Calculated properties

Task: estimate the PBEsol result for the (11-20) CoFe4Mn2 surface (R3m) (6.1 Å film) (remark: doubtful).
Answer: calculated VBM–CBM gap 0.00 eV

Task: estimate the mBEEF result for a (100) film of YInGaN3 (about 11 Å thick (on the ordered crystal's own axes), with P for the outermost N).
Answer: calculated VBM–CBM gap 0.30 eV

Q: What does HSE06 give for the (001) RhLaGe surface (C2/m) (5.2 Å film)?
A: The calculated VBM–CBM gap is 0.00 eV.

Q: What does GW (G0W0@r²SCAN) give for Al4PN3 (Pm-3m)?
A: The calculated VBM–CBM gap is 1.89 eV.

Q: What does HSE06 give for AgYOSe (R-3m)?
A: The calculated VBM–CBM gap is 1.58 eV.

Q: What does HISS give for the (100) Ga3CuIr4 surface (I4/mmm) (8.5 Å film)?
A: The calculated VBM–CBM gap is 0.00 eV.

Task: estimate the HISS result for the (10-10) surface of La2Cu3Ga6 (P-62m) (6.6 Å film).
Answer: calculated VBM–CBM gap 0.00 eV

Q: What does r²SCAN+SOC give for Ga6PNAs3Sb (Pm)?
A: The calculated VBM–CBM gap is 0.00 eV.